CaTi<sub>2</sub>Nb<sub>4</sub>N<sub>10</sub> [Cm, No. 8] was studied in r2SCAN, where its frequency shift per unit pressure of the highest Gamma-point phonon equals 3.56 cm⁻¹ per GPa, its Grüneisen parameter γ of the highest Γ-point mode equals 0.76, its pressure slope dν/dP of the highest-wavenumber Raman band equals 3.56 cm⁻¹ per GPa, its bulk modulus under hydrostatic pressure equals 184 GPa and its highest zone-centre vibrational wavenumber excluding the longitudinal-optical (LO) shift equals 858 cm^-1.